First-principles data

r2SCAN run on Cu (space group Fm-3m, cubic), Rh-F complex formed by replacing two Cu atoms with one Rh and one F, supercell size 108 sites, actual separation 4.33 Å, lattice-site separation 4.37 Å, 1 shared neighboring host atom finished: shortest F-Cu distance = 2.22 Å, displacement of F off the lattice site = 0.41 Å
r2SCAN run on Al₃As₄In (space group P-43m, cubic), Ptᵢ defect, ordered alloy finished: Bader charge of the Pt atom (defect charge +2) = -1.17 e, Bader charge of the Pt atom (defect charge +1) = -1.26 e, Bader charge of the Pt atom (defect charge 0) = -1.38 e, Bader charge of the Pt atom (defect charge -1) = -1.60 e
r2SCAN+rVV10 run on otherwise H-covered 3C-SiC(001)-2×1, reaction PH3(g) → PH2* + H* (dissociative adsorption) at the two atoms of one dimer (bare Si and bare Si), 1.52 nm² cell (remark: this method missed its lab check on barriers) finished: activation barrier (from the adsorbed state) = 0.40 eV, transition-state energy (relative to the separated reactants) = -0.79 eV, reverse barrier = 2.48 eV
r2SCAN on r2SCAN+rVV10 geometries run on bare (110)-oriented tantalum surface, surface Ta atom (bonded to 10 Ta, and to As of the adsorbate; level with the adsorbate-free surface's top heavy atom) beside reacted AsH3 (split into As (on Ta) and 3 × H (on Ta)), surface coverage 0.81 nm⁻² (remark: other products may be lower) finished: Bader charge of Ta (ground state) = 0.14 e, Bader charge of Ta (with the core hole, counting its charge) = -0.60 e
LAK on r2SCAN geometries run on a-InGaO (In:Ga = 1:2), O atom (bonded to 3 Ga; 3.75 Å from the defect) at interstitial H (charge -1; as a hydroxyl; nearest metals Ga at 2.4 Å, Ga at 2.6 Å, In at 2.7 Å, Ga at 2.9 Å and In at 2.9 Å) (remark: such values missed their lab check; a learned potential made the glass; metals trap two of the electrons, and in HSE06 such forms are almost never as stable as charge +1; includes a lasting rearrangement of the glass) finished: quadrupole coupling C_Q of ¹⁷O = 6.78 MHz
RPBE at r2SCAN's lattice run on CuAu-I ordered InGaAs2 (space group P-4m2), Be on Ga's site next to Si on In's site, In and Ga in alternate (001) planes (the real alloy is mostly random), charge 0, C1 symmetry, local vibrational mode: the highest of 6 finished: harmonic wavenumber (64-site cell, one k-point) = 490 cm-1
LAK ΔSCF on r2SCAN geometries run on a-InZnO (In:Zn = 1:5), Zn atom (neighbours O at 1.93, 1.96 and 2.01 Å; H at 1.75 Å; nearest metal Zn at 2.85 Å; 1.75 Å from the defect) at an O vacancy holding one H (charge +1; as H on metal; the missing O was bonded to 2 In and 2 Zn; nearest metals Zn at 2.0 Å, Zn at 2.0 Å, In at 2.2 Å, In at 2.9 Å and Zn at 3.2 Å) (remark: not checked against measurements; a learned potential made the glass; without the cell's charged background, about 0.2 eV higher per unit of positive charge) finished: core-level Zn 2p binding-energy shift (relative to its element's mean in the defect-free film) = 0.25 eV
RPBE run on Co (space group Fm-3m), interstitial Ar, ferromagnetic, another low site, Ar takes a site of Co and pushes that atom out, Ar next to 13 Co, host Co displaced off the lattice sites, 0.08 Å from the nearest ideal Co site (remark: rough, from a coarse k-mesh) finished: relaxation volume = 31.3 Å³